Simulation summary

When Ag3ICl2 [Cmcm] is calculated with r2SCAN+rVV10, the magnetic moment is 0.00 μB/atom.
We ran r2SCAN+rVV10, averaged at 300 K on tetragonal TiGe3O8 [P-4m2] and found that its average effective mass of holes is 6.70 m_e.
We ran DFT (r2SCAN) on triclinic K10Cd2O7 [P-1] and found that its mean atomic volume is 21.6 A^3/atom.
We ran DFT (r2SCAN) on trigonal Rb2TiF6 [P-3m1] and found that its magnetic moment is 0.00 μB/atom.
We ran DFT (r2SCAN) on tetragonal EuNi2Si2 [I4/mmm] and found that its site magnetic moment (max.) is 6.65 μB, its magnetization is 0.00 T, its magnitude of the spin polarisation of the Fermi-level density of states is 0.0 % and its energy change from FM to the most stable non-FM ordering is -25 meV per magnetic atom.
When Al-doped Ge (10^20.2 cm⁻³) grown at 600 °C is calculated with r2SCAN, the log₁₀ of the free-hole density nh in cm⁻³ is 20.20 and the dopant supersaturation is -0.278 eV.
When tetragonal ZnAl2Te4 [I-4] is calculated with HSE06+D3, the E_f is -0.53 eV/atom.
When the (211) surface plane of B2 RhAl [Pm-3m] is calculated with DFT (PBE), the electron work function is 4.41 eV.